formula, system, theory, remark, initial-state contribution to the mean oxygen 1s binding-energy shift from the same atoms in the absence of the defect [eV]
amorphous Ga-Zn oxide (Ga:Zn = 5:1), "12 O atoms (those within 4 Å of the defect) at an O vacancy (charge 0; the missing O was bonded to 3 Ga; nearest metals Ga at 1.5 Å, Ga at 1.6 Å, Ga at 2.8 Å, Ga at 3.1 Å and Ga at 3.7 Å)", r²SCAN, not checked against measurements; a learned potential made the glass, 0.07
amorphous oxide of In and Ga in the atomic ratio 1:2, "22 non-hydroxyl O atoms (those within 4 Å of the defect) at an O vacancy holding two H (charge +2; as one H on metal and a hydroxyl; the missing O was bonded to 3 Ga; nearest metals Ga at 1.8 Å, Ga at 2.3 Å, Ga at 2.7 Å, Ga at 3.0 Å and Ga at 3.0 Å)", r²SCAN, "not checked against measurements; a learned potential made the glass; without the cell's charged background, about 0.2 eV higher per unit of positive charge", 0.10
amorphous InGaZnO4, "15 O atoms (those within 4 Å of the defect) at an O vacancy with one H 2.1 Å away (charge -1; as H on metal; the missing O was bonded to 1 Ga and 2 Zn; the metals nearest to the vacant site are Zn at 1.4 Å, Ga at 1.6 Å, Zn at 2.8 Å, Zn at 3.4 Å and Zn at 3.6 Å)", r²SCAN, "not checked against measurements; a learned potential made the glass; metals trap two of the electrons, and in HSE06 such forms are almost never as stable as charge +1; without the cell's charged background, about 0.2 eV higher per unit of positive charge", -0.14
amorphous oxide of Ga and Zn in the atomic ratio 2:1, "20 O atoms (those within 4 Å of the defect) at an O vacancy with one H 3.5 Å away (charge -1; as H on metal; the missing O was bonded to 2 Ga and 1 Zn; the metals nearest to the vacant site are Ga at 1.3 Å, Ga at 1.8 Å, Zn at 2.1 Å, Ga at 3.2 Å and Ga at 3.5 Å)", r²SCAN, "not checked against measurements; a learned potential made the glass; metals trap two of the electrons; without the cell's charged background, about 0.2 eV higher per unit of positive charge", -0.18
amorphous In-Ga-Zn oxide (In:Ga:Zn = 3:1:1), "14 O atoms (those within 4 Å of the defect) at an O vacancy holding one H (charge +1; as H on metal; the missing O was bonded to 3 In; nearest metals In at 2.0 Å, In at 2.1 Å, In at 2.3 Å, Zn at 2.8 Å and Ga at 3.3 Å)", r²SCAN, "not checked against measurements; a learned potential made the glass; includes a lasting rearrangement of the glass; without the cell's charged background, about 0.2 eV higher per unit of positive charge", 0.05
amorphous In-Ga-Zn-O (In:Ga:Zn = 2:1:3), "12 O atoms (those within 4 Å of the defect) at an O vacancy (charge +2; the missing O was bonded to 1 Ga and 3 Zn; nearest metals Zn at 2.3 Å, Zn at 2.4 Å, Zn at 2.6 Å, Ga at 3.0 Å and Zn at 3.4 Å)", r²SCAN, "not checked against measurements; a learned potential made the glass; without the cell's charged background, about 0.2 eV higher per unit of positive charge", 0.10
amorphous In-Zn oxide (In:Zn = 5:1), "11 O atoms (those within 4 Å of the defect) at an O vacancy (charge +2; the missing O was bonded to 3 In and 1 Zn; nearest metals In at 2.2 Å, In at 2.3 Å, Zn at 2.7 Å, In at 2.7 Å and In at 3.4 Å)", r²SCAN, "not checked against measurements; a learned potential made the glass; without the cell's charged background, about 0.2 eV higher per unit of positive charge", 0.09
amorphous In-Ga oxide (In:Ga = 1:1), "13 non-hydroxyl O atoms (those within 4 Å of the defect) at interstitial H (charge +1; as a hydroxyl; nearest metals In at 2.4 Å, Ga at 2.4 Å, Ga at 2.5 Å, In at 2.6 Å and In at 3.8 Å)", r²SCAN, "not checked against measurements; a learned potential made the glass; without the cell's charged background, about 0.2 eV higher per unit of positive charge", 0.17